Computed values

r2SCAN gives ZrScRh$_{10}$ (space group C2/m) a distance from zirconium to the closest atom in its first coordination shell of 2.728 angstrom and a longest Zr–X distance (X = first-shell neighbor) of 2.801 angstrom.